Computed values

bcc Mo, Pt_Mo defect / DFT (PBEsol) (remark: this method missed its lab check) / hydrostatic strain-induced shift in formation energy at ΔV/V = -1.5%: -9 meV / hydrostatic strain-induced shift in formation energy at ΔV/V = +1.5%: 8 meV / formation energy relative to the unstrained crystal at -2% biaxial strain in the (110) plane: -11 meV / formation energy relative to the unstrained crystal at +2% biaxial strain in the (110) plane: 6 meV / strain-induced shift in formation energy, uniaxial stress along [100], ε = -1%: -9 meV / strain-induced shift in formation energy, uniaxial stress along [100], ε = +1%: -4 meV
wurtzite AlN in P63mc, Cl on N's site, in its lowest form at each charge / HSE06 hybrid DFT (remark: not checked against measurements) / formation energy relative to the unstrained crystal at -1.5% hydrostatic volume strain, defect charge 0: 252 meV / formation energy relative to the unstrained crystal at +1.5% hydrostatic volume strain, defect charge 0: -253 meV / formation energy at -2% (001) biaxial strain relative to the unstrained crystal, q = 0: 129 meV / formation energy at +2% (001) biaxial strain relative to the unstrained crystal, q = 0: -256 meV / change in defect formation energy at -1% strain under uniaxial stress along [100] for charge state 0, most favorable orientation: 28 meV / change in defect formation energy at +1% strain under uniaxial stress along [100] for charge state 0, most favorable orientation: -41 meV
diamond cubic Si in Fd-3m, #227, As_Si–F_i complex, ground-state configuration in each charge state / HSE06 hybrid DFT (remark: the pair may not be bound) / ΔEf (q = +2, EF = E_VBM) at a hydrostatic volume change ΔV/V0 = -1.5%: 149 meV / ΔEf (q = +2, EF = E_VBM) at a hydrostatic volume change ΔV/V0 = +1.5%: -144 meV / formation energy relative to the unstrained crystal at -2% biaxial strain in the (001) plane, most stable orientation, defect charge +2, Fermi energy at the valence band edge: 431 meV / formation energy relative to the unstrained crystal at +2% biaxial strain in the (001) plane, most stable orientation, defect charge +2, Fermi energy at the valence band edge: 86 meV / change in defect formation energy at -1% strain under uniaxial stress along [110] for charge state +2, most favorable orientation, Fermi level at the VBM: 160 meV / change in defect formation energy at +1% strain under uniaxial stress along [110] for charge state +2, most favorable orientation, Fermi level at the VBM: -23 meV
alpha-Al2O3 in R-3c, #167, Si_Al defect, ground-state configuration in each charge state / HSE06 hybrid DFT (remark: not checked against measurements) / ΔEf (q = +1, EF = E_VBM) at a hydrostatic volume change ΔV/V0 = -1.5%: -61 meV / ΔEf (q = +1, EF = E_VBM) at a hydrostatic volume change ΔV/V0 = +1.5%: 60 meV / strain-induced shift in formation energy under -2% in-plane biaxial strain on (001), q = +1, EF = E_VBM: -82 meV / strain-induced shift in formation energy under +2% in-plane biaxial strain on (001), q = +1, EF = E_VBM: 294 meV / ΔE^f (q = +1, EF = Ev, σ ∥ [100], ε = -1%): -13 meV / ΔE^f (q = +1, EF = Ev, σ ∥ [100], ε = +1%): 52 meV
monoclinic HfO2, P_O defect, ground-state configuration in each charge state / HSE06 hybrid DFT (remark: not checked against measurements) / ΔEf (q = -1, EF = E_VBM) at a hydrostatic volume change ΔV/V0 = -1.5%: 101 meV / ΔEf (q = -1, EF = E_VBM) at a hydrostatic volume change ΔV/V0 = +1.5%: -102 meV / strain-induced shift in formation energy under -2% in-plane biaxial strain on (001), q = -1, EF = E_VBM: 782 meV / strain-induced shift in formation energy under +2% in-plane biaxial strain on (001), q = -1, EF = E_VBM: -699 meV / ΔE^f (q = -1, EF = Ev, σ ∥ [100], ε = -1%): 42 meV / ΔE^f (q = -1, EF = Ev, σ ∥ [100], ε = +1%): -54 meV
diamond-cubic Ge in Fd-3m, #227, N_Ge–F_i complex, ground-state configuration in each charge state / HSE06 hybrid DFT / formation energy relative to the unstrained crystal at -1.5% hydrostatic volume strain, defect charge 0: -56 meV / change in defect formation energy at -1% strain under uniaxial stress along [110] for charge state 0, most favorable orientation: -112 meV
GaInO4Zn in P2/m, #10, Zn_i defect, cation-ordered cell, minimum-energy defect configuration for every charge state / HSE06 hybrid DFT (remark: the same atoms are lower as another defect; not checked against measurements) / ΔEf (q = +2, EF = E_VBM) at a hydrostatic volume change ΔV/V0 = -1.5%: 343 meV / ΔEf (q = +2, EF = E_VBM) at a hydrostatic volume change ΔV/V0 = +1.5%: -331 meV / strain-induced shift in formation energy under -2% in-plane biaxial strain on (001), q = +2, EF = E_VBM: -386 meV / strain-induced shift in formation energy under +2% in-plane biaxial strain on (001), q = +2, EF = E_VBM: 380 meV / ΔE^f (q = +2, EF = Ev, σ ∥ [100], ε = -1%): -23 meV / ΔE^f (q = +2, EF = Ev, σ ∥ [100], ε = +1%): 16 meV
B2 NiAl in Pm-3m, Si on Al's site / DFT (PBEsol) (remark: not checked against measurements) / hydrostatic strain-induced shift in formation energy at ΔV/V = -1.5%: -33 meV / hydrostatic strain-induced shift in formation energy at ΔV/V = +1.5%: 32 meV / formation energy relative to the unstrained crystal at -2% biaxial strain in the (001) plane: -35 meV / formation energy relative to the unstrained crystal at +2% biaxial strain in the (001) plane: 24 meV / strain-induced shift in formation energy, uniaxial stress along [100], ε = -1%: -6 meV / strain-induced shift in formation energy, uniaxial stress along [100], ε = +1%: 4 meV
hexagonal La2O3 in P-3m1, #164, V_O defect, ground-state configuration in each charge state / HSE06 hybrid DFT (remark: the supercell may bias an open shell's anisotropy; not checked against measurements) / ΔEf (q = +1, EF = E_VBM) at a hydrostatic volume change ΔV/V0 = -1.5%: 49 meV / ΔEf (q = +1, EF = E_VBM) at a hydrostatic volume change ΔV/V0 = +1.5%: -55 meV / strain-induced shift in formation energy under -2% in-plane biaxial strain on (001), q = +1, EF = E_VBM: 172 meV / strain-induced shift in formation energy under +2% in-plane biaxial strain on (001), q = +1, EF = E_VBM: -64 meV / ΔE^f (q = +1, EF = Ev, σ ∥ [100], ε = -1%): 46 meV / ΔE^f (q = +1, EF = Ev, σ ∥ [100], ε = +1%): 6 meV
Cu2O in Pn-3m, N on O's site, in its lowest form at each charge / HSE06 hybrid DFT (remark: the supercell may bias an open shell's anisotropy; not checked against measurements) / ΔEf (q = +1, EF = E_VBM) at a hydrostatic volume change ΔV/V0 = -1.5%: -16 meV / ΔEf (q = +1, EF = E_VBM) at a hydrostatic volume change ΔV/V0 = +1.5%: 17 meV / formation energy relative to the unstrained crystal at -2% biaxial strain in the (001) plane, most stable orientation, defect charge +1, Fermi energy at the valence band edge: -30 meV / change in defect formation energy at -1% strain under uniaxial stress along [110] for charge state +1, most favorable orientation, Fermi level at the VBM: 8 meV / change in defect formation energy at +1% strain under uniaxial stress along [110] for charge state +1, most favorable orientation, Fermi level at the VBM: 7 meV
4H-CSi, Ta_Si defect, ground-state configuration in each charge state / HSE06 hybrid DFT (remark: not checked against measurements) / ΔEf (q = +1, EF = E_VBM) at a hydrostatic volume change ΔV/V0 = -1.5%: 160 meV / ΔEf (q = +1, EF = E_VBM) at a hydrostatic volume change ΔV/V0 = +1.5%: -154 meV / strain-induced shift in formation energy under -2% in-plane biaxial strain on (001), q = +1, EF = E_VBM: 539 meV / strain-induced shift in formation energy under +2% in-plane biaxial strain on (001), q = +1, EF = E_VBM: -380 meV / change in defect formation energy at -1% strain under uniaxial stress along [100] for charge state +1, most favorable orientation, Fermi level at the VBM: 157 meV / change in defect formation energy at +1% strain under uniaxial stress along [100] for charge state +1, most favorable orientation, Fermi level at the VBM: -60 meV
C54 Si2Ti, Be_Ti defect / DFT (PBEsol) (remark: not checked against measurements) / hydrostatic strain-induced shift in formation energy at ΔV/V = -1.5%: -43 meV / hydrostatic strain-induced shift in formation energy at ΔV/V = +1.5%: 34 meV / formation energy relative to the unstrained crystal at -2% biaxial strain in the (001) plane: -189 meV / strain-induced shift in formation energy, uniaxial stress along [100], ε = -1%: -60 meV / strain-induced shift in formation energy, uniaxial stress along [100], ε = +1%: 48 meV
bixbyite In2O3, N_i defect, ground-state configuration in each charge state / HSE06 hybrid DFT (remark: the supercell may bias an open shell's anisotropy; not checked against measurements) / ΔEf (q = +2, EF = E_VBM) at a hydrostatic volume change ΔV/V0 = -1.5%: 203 meV / ΔEf (q = +2, EF = E_VBM) at a hydrostatic volume change ΔV/V0 = +1.5%: -201 meV / formation energy relative to the unstrained crystal at -2% biaxial strain in the (001) plane, most stable orientation, defect charge +2, Fermi energy at the valence band edge: 150 meV / formation energy relative to the unstrained crystal at +2% biaxial strain in the (001) plane, most stable orientation, defect charge +2, Fermi energy at the valence band edge: -407 meV / change in defect formation energy at -1% strain under uniaxial stress along [110] for charge state +2, most favorable orientation, Fermi level at the VBM: -3 meV / change in defect formation energy at +1% strain under uniaxial stress along [110] for charge state +2, most favorable orientation, Fermi level at the VBM: -83 meV
C in Fd-3m, #227, N_C–V_C complex, ground-state configuration in each charge state / HSE06 hybrid DFT / ΔEf (q = +1, EF = E_VBM) at a hydrostatic volume change ΔV/V0 = -1.5%: -23 meV / ΔEf (q = +1, EF = E_VBM) at a hydrostatic volume change ΔV/V0 = +1.5%: 11 meV / formation energy relative to the unstrained crystal at -2% biaxial strain in the (001) plane, most stable orientation, defect charge +1, Fermi energy at the valence band edge: -10 meV / formation energy relative to the unstrained crystal at +2% biaxial strain in the (001) plane, most stable orientation, defect charge +1, Fermi energy at the valence band edge: 204 meV / change in defect formation energy at -1% strain under uniaxial stress along [110] for charge state +1, most favorable orientation, Fermi level at the VBM: -44 meV / change in defect formation energy at +1% strain under uniaxial stress along [110] for charge state +1, most favorable orientation, Fermi level at the VBM: -4 meV
wurtzite GaN, Na_Ga defect, ground-state configuration in each charge state / HSE06 hybrid DFT (remark: not checked against measurements) / formation energy relative to the unstrained crystal at -1.5% hydrostatic volume strain, defect charge 0: 165 meV / formation energy relative to the unstrained crystal at +1.5% hydrostatic volume strain, defect charge 0: -167 meV / formation energy at -2% (001) biaxial strain relative to the unstrained crystal, q = 0: 281 meV / formation energy at +2% (001) biaxial strain relative to the unstrained crystal, q = 0: -366 meV / change in defect formation energy at -1% strain under uniaxial stress along [100] for charge state 0, most favorable orientation: 51 meV / change in defect formation energy at +1% strain under uniaxial stress along [100] for charge state 0, most favorable orientation: -61 meV
zinc-blende GaP, N_P–O_P complex, ground-state configuration in each charge state / HSE06 hybrid DFT (remark: not checked against measurements) / ΔEf (q = -1, EF = E_VBM) at a hydrostatic volume change ΔV/V0 = -1.5%: -305 meV / ΔEf (q = -1, EF = E_VBM) at a hydrostatic volume change ΔV/V0 = +1.5%: 286 meV / formation energy relative to the unstrained crystal at -2% biaxial strain in the (001) plane, most stable orientation, defect charge -1, Fermi energy at the valence band edge: -804 meV / formation energy relative to the unstrained crystal at +2% biaxial strain in the (001) plane, most stable orientation, defect charge -1, Fermi energy at the valence band edge: 170 meV / change in defect formation energy at -1% strain under uniaxial stress along [110] for charge state -1, most favorable orientation, Fermi level at the VBM: -228 meV / change in defect formation energy at +1% strain under uniaxial stress along [110] for charge state -1, most favorable orientation, Fermi level at the VBM: -20 meV
beta-N4Si3, O_N–Si_N complex, ground-state configuration in each charge state / HSE06 hybrid DFT (remark: not checked against measurements) / ΔEf (q = -2, EF = E_VBM) at a hydrostatic volume change ΔV/V0 = -1.5%: 382 meV / ΔEf (q = -2, EF = E_VBM) at a hydrostatic volume change ΔV/V0 = +1.5%: -400 meV / strain-induced shift in formation energy under +2% in-plane biaxial strain on (001), q = -2, EF = E_VBM: -839 meV / change in defect formation energy at -1% strain under uniaxial stress along [100] for charge state -2, most favorable orientation, Fermi level at the VBM: 53 meV / change in defect formation energy at +1% strain under uniaxial stress along [100] for charge state -2, most favorable orientation, Fermi level at the VBM: -179 meV
C16 Al2Cu, Ga_Cu defect / DFT (PBEsol) (remark: not checked against measurements) / hydrostatic strain-induced shift in formation energy at ΔV/V = -1.5%: 71 meV / hydrostatic strain-induced shift in formation energy at ΔV/V = +1.5%: -69 meV / formation energy relative to the unstrained crystal at -2% biaxial strain in the (001) plane: 131 meV / formation energy relative to the unstrained crystal at +2% biaxial strain in the (001) plane: -80 meV / strain-induced shift in formation energy, uniaxial stress along [100], ε = -1%: 18 meV / strain-induced shift in formation energy, uniaxial stress along [100], ε = +1%: -10 meV
bcc Nb, Ti_Nb defect / DFT (PBEsol) (remark: this method makes the host too soft in shear; a doubtful electronic state; this method missed its lab check) / hydrostatic strain-induced shift in formation energy at ΔV/V = -1.5%: -20 meV / hydrostatic strain-induced shift in formation energy at ΔV/V = +1.5%: 17 meV / formation energy relative to the unstrained crystal at -2% biaxial strain in the (110) plane: -9 meV / formation energy relative to the unstrained crystal at +2% biaxial strain in the (110) plane: 19 meV / strain-induced shift in formation energy, uniaxial stress along [100], ε = -1%: -4 meV / strain-induced shift in formation energy, uniaxial stress along [100], ε = +1%: 3 meV
rock-salt TiC in Fm-3m, Ni on Ti's site / DFT (PBEsol) (remark: not checked against measurements) / hydrostatic strain-induced shift in formation energy at ΔV/V = -1.5%: -74 meV / hydrostatic strain-induced shift in formation energy at ΔV/V = +1.5%: 70 meV / formation energy relative to the unstrained crystal at -2% biaxial strain in the (001) plane: -167 meV / formation energy relative to the unstrained crystal at +2% biaxial strain in the (001) plane: 130 meV / strain-induced shift in formation energy, uniaxial stress along [100], ε = -1%: -32 meV / strain-induced shift in formation energy, uniaxial stress along [100], ε = +1%: 28 meV
fcc Al, Y_Al defect / DFT (PBEsol) (remark: this method missed its lab check) / hydrostatic strain-induced shift in formation energy at ΔV/V = -1.5%: 127 meV / hydrostatic strain-induced shift in formation energy at ΔV/V = +1.5%: -122 meV / formation energy relative to the unstrained crystal at -2% biaxial strain in the (111) plane: 231 meV / formation energy relative to the unstrained crystal at +2% biaxial strain in the (111) plane: -143 meV / strain-induced shift in formation energy, uniaxial stress along [100], ε = -1%: 23 meV / strain-induced shift in formation energy, uniaxial stress along [100], ε = +1%: -26 meV
monoclinic O2Zr, C_O defect, ground-state configuration in each charge state / HSE06 hybrid DFT (remark: not checked against measurements) / ΔEf (q = -2, EF = E_VBM) at a hydrostatic volume change ΔV/V0 = -1.5%: 161 meV / ΔEf (q = -2, EF = E_VBM) at a hydrostatic volume change ΔV/V0 = +1.5%: -116 meV / strain-induced shift in formation energy under -2% in-plane biaxial strain on (001), q = -2, EF = E_VBM: 441 meV / strain-induced shift in formation energy under +2% in-plane biaxial strain on (001), q = -2, EF = E_VBM: -301 meV / ΔE^f (q = -2, EF = Ev, σ ∥ [100], ε = -1%): 124 meV / ΔE^f (q = -2, EF = Ev, σ ∥ [100], ε = +1%): -116 meV
hafnon (HfO4Si), La_Hf defect, ground-state configuration in each charge state / HSE06 hybrid DFT (remark: the supercell may bias an open shell's anisotropy; not checked against measurements) / formation energy relative to the unstrained crystal at -1.5% hydrostatic volume strain, defect charge 0: 404 meV / formation energy relative to the unstrained crystal at +1.5% hydrostatic volume strain, defect charge 0: -398 meV / formation energy at -2% (001) biaxial strain relative to the unstrained crystal, q = 0: 666 meV / formation energy at +2% (001) biaxial strain relative to the unstrained crystal, q = 0: -594 meV / change in defect formation energy at -1% strain under uniaxial stress along [100] for charge state 0, most favorable orientation: 139 meV / change in defect formation energy at +1% strain under uniaxial stress along [100] for charge state 0, most favorable orientation: -161 meV
rhombohedral AlLaO3 in R-3c, #167, Mg_Al defect, ground-state configuration in each charge state / HSE06 hybrid DFT (remark: rough, as the host's stress is far from linear; the supercell may bias an open shell's anisotropy; not checked against measurements) / ΔEf (q = +1, EF = E_VBM) at a hydrostatic volume change ΔV/V0 = -1.5%: 163 meV / ΔEf (q = +1, EF = E_VBM) at a hydrostatic volume change ΔV/V0 = +1.5%: -165 meV / strain-induced shift in formation energy under +2% in-plane biaxial strain on (001), q = +1, EF = E_VBM: -451 meV / change in defect formation energy at -1% strain under uniaxial stress along [100] for charge state +1, most favorable orientation, Fermi level at the VBM: 143 meV / change in defect formation energy at +1% strain under uniaxial stress along [100] for charge state +1, most favorable orientation, Fermi level at the VBM: -12 meV